| Compound | Symmetry | Case | Method | Result |
|---|---|---|---|---|
| Ba$_2$Au$_2$Sn | C2/m, No. 12 | - | DFT (PBEsol) | average DOS within approximately ±0.4 eV of the Fermi level 0.445 states/eV per atom |
| Ni$_3$Ag$_3$Sn$_2$ | Pmm2, No. 25 | neutral vacancy on the Sn sublattice (site 2 of 2), 32-atom supercell, referenced to the pure elements | PET-OMat-S (machine-learned potential) | formation energy E$_f$ 1.65 eV |
| 3R beta-CuCNS | - | Mn incorporated on the Cu sublattice, 1 out of 8 | DFT (PBEsol) | total magnetization of the cell 3.999 μB; largest local spin magnetic moment μ$_{spin}$ 3.329 μB |
| H2ZnSO5 | C2/c | neutral Zn-on-S antisite, 36-atom cell | HSE06 hybrid DFT | calculated max. energy gap near E$_F$ 2.905 eV; calculated E$_{gap}$ (HOMO-LUMO) 2.582 eV; total magnetization of the cell 4 μB; largest local spin magnetic moment μ$_{spin}$ 0.774 μB |